Simulation summary

| compound | space group | theory | magnetic moment [μ_B/atom] |
|---|---|---|---|
| hP16-WB3 | - | DFT-r2SCAN | 0.00 |
| CuGeSiO5 | Imm2, #44 | r2SCAN+rVV10 | 0.00 |
| Hg2As3Br | C2/c, #15 | r2SCAN+D3 | 0.00 |
| TeI2 | P21/c, #14 | r2SCAN+rVV10 | 0.00 |
| Cs-Al-Bi compound Cs3AlBi2 | Ibam, #72 | DFT-PBE | 0.00 |
| europium cadmium silicide (EuCdSi) | P-6m2, #187 | DFT-r2SCAN | 2.35 |
| GdMg4Cu2Cd | Immm | DFT-r2SCAN | 0.00 |
| MnSO3F2 | P-1 | r2SCAN+U | 0.00 |